First-principles data

We ran DFT (PBEsol) on GaAl2P2N [P3m1] and found that its lowest zone-center optical phonon frequency (negative if imaginary) is 79.83 1/cm.
When Cu₂Nb₃S₆Te [Amm2, no. 38] is calculated with PET-OMAD-S (machine-learned potential), the lowest zone-center optical phonon frequency (negative if imaginary) is 40.54 1/cm.
When ZnCu₂ [I4/mmm, no. 139] (+2% biaxial strain in the (001) plane, other dimensions held) is calculated with PET-MAD-S 1.6 (machine-learned potential), the lowest zone-center optical phonon frequency (negative if imaginary) is 174.1 1/cm.
We ran DFT (PBEsol) on Zr₂Ni [I4/mcm, no. 140] and found that its lowest zone-center optical phonon frequency (negative if imaginary) is 125.5 1/cm.
We ran SevenNet-0 (machine-learned potential) on Cd2HfSiN4 [Pc] and found that its lowest zone-center optical phonon frequency (negative if imaginary) is 77.47 1/cm.
We ran DFT (PBEsol) on YCuOS [Pmm2, no. 25] (+2.4% biaxial strain in the (001) plane) and found that its lowest zone-center optical phonon frequency (negative if imaginary) is 89.06 1/cm.
We ran PET-OMat-S (machine-learned potential) on MgCdSSe [R3m] and found that its lowest zone-center optical phonon frequency (negative if imaginary) is 47.79 1/cm.
We ran DFT-LDA on ordered CdTe₀.₂₅S₀.₇₅ [P-43m, no. 215] (+0.8% uniaxial strain along [111]) and found that its lowest zone-center optical phonon frequency (negative if imaginary) is 44.71 1/cm.
We ran DFT (PBEsol) on NaGaSe₂ [I4/mcm, no. 140] and found that its lowest zone-center optical phonon frequency (negative if imaginary) is 74.78 1/cm.
We ran DFT (PBE) on ordered AlP₀.₅Sb₀.₅ [P-4m2, no. 115] and found that its lowest zone-center optical phonon frequency (negative if imaginary) is 97.73 1/cm.
We ran SevenNet-l3i5 (machine-learned potential) on La2TiMnS6 [Fm-3m] and found that its lowest zone-center optical phonon frequency (negative if imaginary) is -153.7 1/cm.
We ran PET-OMAD-S+D3(BJ) (machine-learned potential) on GaBNP [P3m1, no. 156] (at 5 GPa) and found that its lowest zone-center optical phonon frequency (negative if imaginary) is 145.2 1/cm.